Calculated properties

The reaction Si-C + NH3 → Si-NH2 + H-C of one molecule with one Si-C bond in Si42C10O64 model of amorphous silicon oxycarbide containing 9 at.% carbon and no hydrogen (at one 1.97 Å bond picked as typical, with the attacked Si bonded to 3 O and 1 C, and the leaving C to 4 Si at angles of 100°, 110° and 111° to the bond, at the transition state) was studied in r2SCAN+rVV10 (remark: the glass is a bond-switching model), where its distance between the attacked Si and the leaving C equals 2.73 angstrom, its r(Si_attacked–N_molecule) equals 1.87 angstrom, its interatomic distance between the reacting molecule's N and the migrating H equals 1.01 angstrom and its distance of the transferred hydrogen atom from the leaving carbon atom equals 1.98 angstrom. The reaction Si-C + H2 → Si-H + H-C of one molecule with one Si-C bond in a-SiCN:H (39 at.% H, Si36N22C28H54) (in the cleavage product of one 1.95 Å bond selected for a low-lying TS, attacked Si originally coordinated to 2 N and 2 C, departing C to 1 H and 3 Si at 85°, 108° and 122° relative to that bond) was studied in r2SCAN+rVV10 (remark: the glass is a bond-switching model), where its distance between the attacked Si and the leaving C equals 3.30 angstrom, its Si(attacked)–H(attacking, from the molecule) distance equals 1.47 angstrom, its distance between the molecule's attacking and transferred hydrogen atoms equals 1.93 angstrom and its distance of the transferred hydrogen atom from the leaving carbon atom equals 1.09 angstrom. Within r2SCAN+rVV10, the reaction Si-CH3 + HF → Si-F + CH4 of one molecule with one Si-CH3 bond in amorphous hydrogenated silicon carbide (a-SiC:H) containing 42 at.% hydrogen (Si40C44H60 model) (at one 1.88 Å bond picked for a low transition state, with the attacked Si bonded to 2 C and 2 Si, and the leaving C to 3 H and 1 Si at angles of 108°, 109° and 114° to the bond, with the molecule beside it, before it reacts) (remark: the glass is a bond-switching model) is found to have a distance between the attacked Si and the leaving C of 1.88 angstrom, a r(Si_attacked–F_molecule) of 4.15 angstrom, an interatomic distance between the reacting molecule's F and the migrating H of 0.96 angstrom and a distance of the transferred hydrogen atom from the leaving carbon atom of 3.75 angstrom. Within r2SCAN+rVV10, the reaction Si-C + H2 → Si-H + H-C of one molecule with one Si-C bond in non-crystalline SiBCN with 8 atom % H (represented by Si28B24N54C8H10) (for a single bond of 1.96 Å chosen as representative, the attacked Si having 3 N and 1 C nearest neighbours and the leaving C having 1 B and 3 Si at 80°, 108° and 134° to the bond, molecule adjacent prior to reaction) (remark: the glass is a bond-switching model) is found to have a distance between the attacked Si and the leaving C of 2.01 angstrom, a Si(attacked)–H(attacking, from the molecule) distance of 1.89 angstrom, a distance between the molecule's attacking and transferred hydrogen atoms of 0.76 angstrom and a distance of the transferred hydrogen atom from the leaving carbon atom of 1.79 angstrom. Within r2SCAN+rVV10, the reaction Si-C + H2O → Si-OH + H-C of one molecule with one Si-C bond in a-SiCN:H (21 at.% H, Si46N32C26H28) (at one 1.92 Å bond picked for a low transition state, with the attacked Si bonded to 1 H, 1 N and 2 C, and the leaving C to 1 H and 3 Si at angles of 97°, 112° and 133° to the bond, with the molecule beside it, before it reacts) (remark: the glass is a bond-switching model) is found to have a distance between the attacked Si and the leaving C of 1.94 angstrom, a r(Si_attacked–O_molecule) of 1.98 angstrom, an interatomic distance between the reacting molecule's O and the migrating H of 0.98 angstrom and a distance of the transferred hydrogen atom from the leaving carbon atom of 2.98 angstrom. Within r2SCAN+rVV10, the reaction Si-CH3 + HF → Si-F + CH4 of one molecule with one Si-CH3 bond in porous organosilicate glass (SiCOH) with two methyl groups to three Si (modelled as Si27C18O45H54) (at one 1.84 Å bond picked as typical, with the attacked Si bonded to 3 O and 1 C, and the leaving C to 3 H and 1 Si at angles of 110°, 111° and 112° to the bond, with the molecule beside it, before it reacts) (remark: the glass is a bond-switching model) is found to have a distance between the attacked Si and the leaving C of 1.84 angstrom, a r(Si_attacked–F_molecule) of 4.46 angstrom, an interatomic distance between the reacting molecule's F and the migrating H of 0.95 angstrom and a distance of the transferred hydrogen atom from the leaving carbon atom of 4.54 angstrom. Within r2SCAN+rVV10, the reaction Si-C + HF → Si-F + H-C of one molecule with one Si-C bond in organosilicate glass (SiCOH) with 25% of its bridges as Si-CH2-Si (Si32C16O48H32 model) (initial state with the molecule next to the bond, one site chosen for a low-lying TS, bond length 1.85 Å, attacked Si neighbors: 2 O + 2 C, leaving C neighbors: 2 H + 2 Si, angles to the bond: 107°, 108°, 120°) (remark: the glass is a bond-switching model) is found to have a distance between the attacked Si and the leaving C of 1.86 angstrom, a r(Si_attacked–F_molecule) of 3.92 angstrom, an interatomic distance between the reacting molecule's F and the migrating H of 0.96 angstrom and a distance of the transferred hydrogen atom from the leaving carbon atom of 3.33 angstrom. Within r2SCAN+rVV10, the reaction Si-CH3 + H2O → Si-OH + CH4 of one molecule with one Si-CH3 bond in OSG (SiCOH) with one methyl group per three Si atoms (modeled as Si30C10O55H30) (at one 1.83 Å bond picked as typical, with the attacked Si bonded to O at 1.61, O at 1.63, O at 1.65 and C at 1.83 Å, and the leaving C to 3 H and 1 Si at angles of 110°, 111° and 112° to the bond, with the molecule beside it, before it reacts) (remark: the glass is a bond-switching model) is found to have a distance between the attacked Si and the leaving C of 1.83 angstrom, a r(Si_attacked–O_molecule) of 4.93 angstrom, an interatomic distance between the reacting molecule's O and the migrating H of 0.97 angstrom and a distance of the transferred hydrogen atom from the leaving carbon atom of 4.63 angstrom. The reaction Si-C + H2 → Si-H + H-C of one molecule with one Si-C bond in amorphous SiOCN with 11% H (modelled as Si40O40N18C10H14) (at one 1.98 Å bond picked for a low product, with the attacked Si bonded to 3 O and 1 C, and the leaving C to 2 H and 2 Si at angles of 101°, 102° and 140° to the bond, with the molecule beside it, before it reacts) was studied in r2SCAN+rVV10 (remark: the glass is a bond-switching model), where its distance between the attacked Si and the leaving C equals 1.98 angstrom, its Si(attacked)–H(attacking, from the molecule) distance equals 5.40 angstrom, its distance between the molecule's attacking and transferred hydrogen atoms equals 0.75 angstrom and its distance of the transferred hydrogen atom from the leaving carbon atom equals 3.72 angstrom.